clean a-HfO2 surface, reaction [C4H9S]* + MoO2Cl2 → Cl* + [C4H9S]MoO2Cl at a full inhibitor layer of butanethiol (bound by BuSH → C4H9S* + H*; 0.8 per nm²), 1.19 nm² cell | r2SCAN+rVV10 (remark: not checked against measurements; one patch of a glass that a learned potential made) | reaction energy to the fully separated products, referenced to the separated reactants -0.28 eV
the reaction Rh(acac)(CO)2* → Rh(acac)(CO)* + CO* on Rh(111) precovered with 10.2 O per nm², 1.57 nm² cell, acac: acetylacetonate | r2SCAN+rVV10//rev-vdW-DF2 (remark: the same calculation in rev-vdW-DF2 missed its lab check on clean surfaces' barriers; any barrier to entering the layer is left out; DFT didn't follow the whole path; the slab's lower magnetic state isn't used) | transition-state energy referenced to the vapour-phase reactant -1.22 eV
amorphous SiO2 with 4.1 OH per nm², (cyclopentadienyl)tris(dimethylamido)hafnium adsorbed on a full inhibitor layer of methanesulfonic acid (bound by MeSO3H + OH* → CH3SO3* + H2O; 3.4 per nm²), 1.45 nm² cell | rev-vdW-DF2//r2SCAN+rVV10 (remark: not checked against measurements; one patch of a glass that a learned potential made; the slab has a lower form) | molecular E_ads, negative for exothermic adsorption -0.68 eV
CH2I + Cl⁺ + 2e⁻ channel in the electron ionization of gas-phase CH2ClI | B2GP-PLYP-D3(BJ)//ωB97X-D3(BJ) (remark: this method's mean absolute error is over its lab check's limit) | thermodynamic threshold energy at 0 K 16.17 eV
gas-phase DEA reaction B(SiH3)Cl2 + e⁻ → B(SiH3)Cl + Cl⁻ | ωB97M-V//ωB97X-D3(BJ) (remark: not checked against measurements) | thermodynamic threshold energy at 0 K 1.54 eV
amorphous In-Ga mixed oxide with a molar In-to-Ga ratio of 1:1, O atom (bonded to 2 In and 1 Ga at 1.85 to 2.12 Å), defect-free, quenched sample 3 | r2SCAN with semicore states (remark: such values missed their lab check; a learned potential made the glass) | ¹⁷O C_Q 6.12 MHz
intermediate in the aqueous cleavage of the Si-H bond of Si(OSiH3)(SiH3)(OH)-H (a cluster model of silicon with oxygen) by HF, 3 further explicit waters, etchant at 1 mol/L, associative path; at this point: adduct | ωB97M-V/SMD//B3LYP-D4 | Si–H(leaving group) Wiberg bond index 0.87 | IAO atomic charge at the Si centre 1.25 e | partial charge on the leaving hydrogen from intrinsic atomic orbital analysis -0.20 e | WBI of the newly formed Si–F bond 0.50
amorphous mixed oxide of indium, gallium and zinc in the atomic proportions 3:1:1, O atom (bonded to 3 In and 1 Zn at 2.04 to 2.20 Å), defect-free, quenched sample 1 | r2SCAN with semicore states (remark: such values missed their lab check; a learned potential made the glass) | ¹⁷O C_Q 1.62 MHz
InGaZnO4 quenched into the amorphous state at 270 K ps⁻¹, O atom (bonded to 1 In, 1 Ga and 1 Zn at 1.85 to 2.15 Å), defect-free, quenched sample 5 | LAK on r2SCAN geometries (remark: such values missed their lab check; a learned potential made the glass) | ¹⁷O C_Q 4.21 MHz
substitutional Mg on the Ti site at the 180° domain wall lying in the (100) plane of tetragonal PbTiO3, with a and b clamped to SrTiO3, charge -2, defect at (0.5, 0.5, 0.5) of the non-polar parent's cell, one defect per 65 Å² of wall, wall moving held flat | PBEsol on r2SCAN+rVV10 geometries (remark: not checked against measurements; uncorrected for its images' field, which can attract the wall) | activation energy of the single wall step that crosses the defect, taken in the easier direction 0.178 eV | activation energy for the domain wall to step through the defect (harder direction) 0.178 eV | highest overall energy barrier for domain-wall motion past the defect in the easier direction 0.487 eV | largest overall uphill energy for the domain wall to get past the defect, harder of the two directions 0.487 eV
clean W(110), reaction [CH2O]* + Mo(cht)(CO)3 → [CH2O]Mo(cht)(CO)2* + CO (Mo(cht)(CO)3 = tricarbonyl(cycloheptatriene)molybdenum) at a full inhibitor layer of trimethoxy(propyl)silane (bound by Si(nPr)(OMe)3 → SiC5H13O2* + CH2O* + ½ H2; 2.0 per nm²), 1.48 nm² cell, gas at 10 Pa | transition-state theory on optB88-vdW//r2SCAN+rVV10 (remark: not checked against measurements; from a constrained structure, not a true saddle; the constraint may raise the top; with estimated vibrations) | lg(k/s⁻¹) for the reaction starting from the adsorbed state, 250 °C -10.4
a-Si3N4 with 4.3 NH2/nm² and 4.3 NH/nm², reaction Mo(CO)6 → Mo(CO)5* + CO at a full inhibitor layer of hexafluoroacetylacetone (enol) (bound by Hhfac + NH2* → C5HO2F6* + NH3; 1.7 per nm²), 1.16 nm² cell, gas at 10 Pa | transition-state theory on ωB97M-V//r2SCAN+rVV10 (remark: not checked against measurements; its edge-sharing tetrahedra may be unusually reactive; one patch of a glass that a learned potential made; the slab has a lower form; with estimated vibrations) | log10 of the site-normalized net reaction rate in s⁻¹ at 150 °C, with competing channels neglected -19.3 | log10 of the site-normalized net reaction rate in s⁻¹ at 250 °C, with competing channels neglected -15.7 | log10 of the site-normalized net reaction rate in s⁻¹ at 350 °C, with competing channels neglected -13.2
amorphous mixed oxide of indium, gallium and zinc in the atomic proportions 5:1:3, O atom (neighbours Zn at 2.02 Å (which has 4 O), Zn at 2.04 Å (4 O), In at 2.18 Å (5 O), In at 2.21 Å (6 O)), defect-free, quenched sample 3, 1 eV broadening, energy scale calibrated to ZnO's measured peak | LAK with a full core hole on r2SCAN geometries (remark: not checked against measurements; a learned potential made the glass) | cross section at the 1st of 5 maxima in the O K-edge NEXAFS spectrum 0.91 Mb | O K-edge XAS peak cross-section (peak 2 of 5) 0.79 Mb | oxygen K-edge X-ray absorption cross section at peak 3 of 5 0.63 Mb | σ_abs at the 4th of 5 O K-edge maxima 0.47 Mb | σ_abs at the 5th of 5 O K-edge maxima 0.39 Mb
monoclinic (P21/c) Hf0.5Zr0.5O2 with Gd on 6.25% of the cation sites, Ce on 3.12% of the cation sites and compensating vacancies on 1.56% of the O sites, stress-free, one quasi-random Zr15Hf14Gd2CeO63 cell | r2SCAN+rVV10 | density ρ 7.798 g/cm³ | effective IR-active phonon frequency 337 cm-1
bare C54-TiSi2(001), reaction MoO2Cl2 → MoO2Cl* + Cl* at a full inhibitor layer of ethanol (bound by EtOH → C2H5O* + H*; 5.1 per nm²), 1.57 nm² cell, gas at 10 Pa | transition-state theory on optB88-vdW//r2SCAN+rVV10 (remark: not checked against measurements; from a constrained structure, not a true saddle; the product can fall back, so it assumes a further step that takes 1 s; the slab has a lower form; the top may be a constrained point on the way into the layer; with estimated vibrations) | log10 of the site-normalized net reaction rate in s⁻¹ at 250 °C, with competing channels neglected -2.4 | log10 of the site-normalized net reaction rate in s⁻¹ at 400 °C, with competing channels neglected -5.0 | log10 of the site-normalized net reaction rate in s⁻¹ at 550 °C, with competing channels neglected -6.6
bare Mo(110), reaction [C5H7O2]* + Mo(C6H6)2 → [C5H7O2]Mo(C6H6)* + C6H6 at a full inhibitor layer of acetylacetone (enol) (bound by Hacac → C5H7O2* + ½ H2; 3.3 per nm²), less one molecule per cell,, 1.54 nm² cell | optB88-vdW//r2SCAN+rVV10 (remark: not checked against measurements; from a constrained structure, not a true saddle; the constraint may raise the top) | E_a from the adsorbed state 2.49 eV
aqueous [MoO3(C3H4O3)]²⁻, distorted trigonal bipyramidal, singlet, ligand bound by 1 alcohol O and 1 carboxyl O; ligand, in any protonation state: L-lactate | B3LYP-D4/C-PCM with no outer waters | harmonic wavenumber of the highest-frequency mode 3130 cm-1
HF on 1 ML OH-capped 4H-SiC(0001) (one OH atop each top Si), coverage 1.02 per nm², intact | r2SCAN+rVV10 (remark: not checked against measurements; an idealized termination) | adsorption energy, negative when adsorption is favourable -0.53 eV
Ga2O3 in No. 12, β-gallia-type structure, axes b < c < a, β = 104°, in tension along [001], other stresses relaxed | PBEsol (remark: the same calculation in r2SCAN missed its lab check; the functionals may not fail in the same way) | ideal tensile strength (first maximum of the true stress) 12.2 GPa
O_3≡Si• defect near the SiO2/Si(001) interface (model 3), 3.6 Å into the amorphous SiO2 from interface 2, total charge 0, reaction: Si-H + HF → Si-F + H2 | r2SCAN+rVV10 + transition-state theory with a kT/h prefactor (remark: one path at one site in one model; more than one step, with one saddle converged; not checked against measurements) | log10 k_f (k_f in s⁻¹, ZPE-corrected) at 125 °C -5.7 | log10 k_f (k_f in s⁻¹, ZPE-corrected) at 400 °C 2.1 | log10(k_rev/s⁻¹) with zero-point energy correction at 125 °C -20.1 | log10(k_rev/s⁻¹) with zero-point energy correction at 400 °C -6.4
gaseous MoCl(PMe3)2, name: chlorobis(trimethylphosphine)molybdenum | PBE0-D3(BJ)//ωB97X-D3(BJ) | sextet–quartet electronic energy gap, E(sextet) − E(quartet) 0.23 eV | electronic energy of the doublet relative to the quartet 0.57 eV
B placed in a single Ti vacancy 4.2 Å below the γ-TiAl(110) surface with Al termination, indices of the four-atom cell | RPBE on rescaled rev-vdW-DF2 geometries (remark: the same calculation in rev-vdW-DF2 missed its lab check on pure metals) | substitution energy of B for Ti (B referenced to gas-phase BH3 minus 3/2 H2, Ti to solid Ti) 0.94 eV
an isolated pair of neutral Li and Ga atoms, lowest electronic state found | scalar-relativistic r2SCAN | ΔE from the lowest to the next-lowest electronic configuration found at R = 2 Å 0.23 eV | ΔE from the lowest to the next-lowest electronic configuration found at R = 2.2 Å 0.52 eV
PdO⁻ formation by electron attachment to gas-phase PdOF with loss of a neutral fluorine atom | CCSD(T)//ωB97X-D3(BJ) (remark: not checked against measurements) | thermodynamic threshold energy at 0 K 2.08 eV
tetragonal (P42/nmc) Hf0.5Zr0.5O2 with Tb on 12.5% of the cation sites and compensating vacancies on 3.12% of the O sites, stress-free, one quasi-random Hf14Zr14Tb4O62 cell | r2SCAN+rVV10 (remark: not checked against measurements; the tetragonal cell is distorted, and is tetragonal only on average; nearer to cubic than to tetragonal) | bulk modulus (Voigt–Reuss–Hill average) 219 GPa | Hill-averaged shear modulus 82 GPa
clean C54-type TiSi2(001) in comparison with amorphous SiO2 at a surface OH concentration of 4.1 per nm², initial uptake of tricarbonyl(trimethylenemethane)ruthenium after the inhibitor butanethiol (100 Pa; a layer with a one-molecule gap in each cell wherever it stays), precursor at 10 Pa | transition-state theory on r2SCAN+rVV10 (no better than guessing on published processes) (remark: this method missed its lab check on sticking probabilities; first steps on ideal surfaces, not a film's selectivity; one patch of a glass that a learned potential made; the limits are for a further step that takes 1 s or no time; the reference surface relaxed to a lower form; the slab has a lower form; this approach missed its lab check on selectivity; uptake on TiSi2(001) is rough) | lower bound of log10 of the TiSi2(001)-to-SiO2 uptake-rate ratio at 150 °C -15.6 | lower bound of log10 of the TiSi2(001)-to-SiO2 uptake-rate ratio at 250 °C -12.7 | lower bound of log10 of the TiSi2(001)-to-SiO2 uptake-rate ratio at 350 °C -10.8 | log10 of the TiSi2(001)/SiO2 uptake rate ratio, upper limit, at 150 °C -10.1 | log10 of the TiSi2(001)/SiO2 uptake rate ratio, upper limit, at 250 °C -6.8 | log10 of the TiSi2(001)/SiO2 uptake rate ratio, upper limit, at 350 °C -3.8
the gas-phase dissociation FeBr2(CO) → FeBr2 + CO | r2SCAN-D4//ωB97X-D3(BJ) (remark: not checked against measurements) | bond dissociation energy at 0 K 0.81 eV
the gas-phase dissociative electron attachment e⁻ + SiCl2(SMe) → SiCl2 + SMe⁻ | B2GP-PLYP-D3(BJ)//ωB97X-D3(BJ) (remark: not checked against measurements) | thermodynamic threshold energy at 0 K 0.23 eV
gaseous RuBr2⁺, quartet, cation of: ruthenium dibromide | ωB97X-D3(BJ) (remark: a ground state's spin is unsure) | zero-point energy E_ZP 0.048 eV
amorphous In-Ga-Zn oxide (In:Ga:Zn = 1:3:2), O atom (bonded to 2 In and 1 Ga; to 2 In, 1 Ga and 1 Zn without the defect; 3.05 Å from the defect) at interstitial H (charge +1; as a hydroxyl; nearest metals Ga at 2.5 Å, Ga at 2.6 Å, In at 2.9 Å, In at 3.3 Å and Zn at 3.5 Å) | LAK on r2SCAN geometries (remark: such values missed their lab check; a learned potential made the glass) | ¹⁷O C_Q 4.76 MHz
DB_Si (Si2O back-bond configuration) with added F near the Al2O3/Si(001) interface, 0.6 Å into the Si from interface 1, the upper (001) face of Si against Al2O3 | HSE06 (remark: one site in one model; the site was built around H, so may be tight; a lower structure may be missing; not checked against measurements) | binding energy E_b (> 0 if bound) with respect to the F interstitial 8.0 Å deep in Si, for E_F at the Si VBM 2.02 eV | binding energy relative to interstitial F at a depth of 8.0 Å in the Si (positive if bound) with the Fermi level at Si midgap 3.14 eV | binding energy E_b vs. F_i located 8.0 Å into the Si (E_F at the Si CBM, positive = bound) 2.94 eV
the reaction Ta(NH2)* → Ta(NH)* + H* on N-terminated ε-TaN(10-11) | rev-vdW-DF2 (remark: this method missed its lab check) | activation barrier relative to the adsorbed reactant 0.92 eV